At the r2SCAN level, K2WO4 in Fd-3m shows a harmonic mean of the directional hole effective masses of 3.054 m₀.
At the SCAN+rVV10 level, NbRh in P4/mmm (+2.4% shear deformation between [100] and [001]) shows a density of electronic states g(E) within roughly 0.2 eV on either side of the Fermi level of 0.762 states/eV per atom, a mean Fermi velocity ⟨v$_{F}$⟩ of 6.423 10⁵ m/s, an elastic strain energy of 3.358 meV atom⁻¹ and a shear stress σ$_{s}$ of 2.841 GPa.